one Ti atom on free-standing monolayer 1H-MoTe2 with O in place of one Te of the upper face, at its deepest site | r2SCAN+rVV10 | shortest Ti-Te distance 2.63 Å